Calculated properties

Formula, Functional, Remark, "dTS(Ti-Cl), breaking bond [Å]", "Transition-state imaginary-mode wavenumber with immobile slab atoms, sign dropped [1/cm]", net atomic Bader charges summed over the adsorbate in the transition state [e], ΔZPE‡ (forward) [eV]
Ti(CH₃)Cl₂* → Ti(CH₃)Cl* + Cl* on Si/Ti-terminated Ti₅Si₃(0001), rev-vdW-DF2, the program warned about an electronic state, 2.94, 94, -0.60, -0.01
reaction Ti(N(CH3)2)Cl2* → Ti(N(CH3)2)Cl* + Cl* on Si-terminated C49-TiSi2(021) (axes a < c < b), rev-vdW-DF2, -, 2.88, 48, -0.56, -0.01